Compound  Space group  Theory  Remark  Result
RuPdGe2  P21  DFT (PBE)  doubtful  density of states within about 0.2 eV of the Fermi level 0.174 states/eV per atom
NbV3O8  Immm, no. 71  PW91  -  net magnetic moment 0.33 μB/atom